{"formula": "Ti2SiGe", "sg": "C2/m", "case": "(100) surface, 8.7 Å film", "xc": "GGA-PBEsol", "work function [eV]": 3.79}
{"formula": "ilmenite magnesium titanate (0001) surface", "case": "9.2 Å thick layer", "xc": "r²SCAN+rVV10", "E_vac − E_CBM [eV]": 1.93}
{"formula": "ZrRuN2 (zirconium ruthenium nitride)", "sg": "R-3m", "case": "(11-20) surface plane, 6.6 Å thick layer", "xc": "GGA-PBEsol", "⟨d_NN⟩ [angstrom]": 2.099, "separation of the film's two opposite outermost atomic planes [angstrom]": 4.902, "minimum interatomic distance [angstrom]": 2.073}
{"formula": "rubidium germanium chloride (RbGeCl3)", "sg": "P2_1/m", "case": "(100) surface plane, 16.4 Å thick layer", "xc": "PBE+D3(BJ)", "remark": "doubtful: it includes the strain energy of another functional's geometry", "surface energy [J m-2]": 0.23}
{"formula": "W2SSe3", "sg": "C2/m", "xc": "PBE+D3(BJ)", "cell volume per atom [Å³ per atom]": 19.3}
{"formula": "ScGe2SbS5", "sg": "P3m1", "case": "free-standing 2D crystal, 1 monolayer", "xc": "HSE", "remark": "doubtful", "VBM depth below vacuum [eV]": 6.91}
{"formula": "InGa3Se4 (indium gallium selenide)", "sg": "Cm", "xc": "r²SCAN+D3(BJ)", "cell volume per atom [Å³ per atom]": 25.7}
{"formula": "InAlPSb (11-20) surface", "sg": "P3m1", "case": "8.5 Å thick layer", "xc": "GGA-PBEsol", "⟨d_NN⟩ [angstrom]": 2.463, "separation of the film's two opposite outermost atomic planes [angstrom]": 7.214, "minimum interatomic distance [angstrom]": 2.310}
{"formula": "SnGe3O8", "sg": "P2", "case": "neutral Ge vacancy (site 1 of 3), 24-atom cell", "xc": "AM05", "net μ_spin per cell [Bohr magnetons]": 4, "maximum spin magnetic moment on a single atom [Bohr magnetons]": 0.539}
{"formula": "Li2Ga2AlSn intermetallic", "sg": "Cm", "xc": "GGA-PBE", "remark": "doubtful: it includes the strain energy of another functional's geometry", "E_f [eV/atom]": -0.19}
{"formula": "MgHgS2 (magnesium mercury sulfide)", "sg": "R3m", "xc": "PET-MAD-S 1.6 (machine-learned potential)", "cell volume per atom [Å³ per atom]": 24.4}
{"formula": "MoCrB4 (molybdenum chromium boride)", "sg": "R-3m", "xc": "GGA-PBE", "unit-cell parameter a [angstrom]": 2.972, "c lattice constant [angstrom]": 40.17}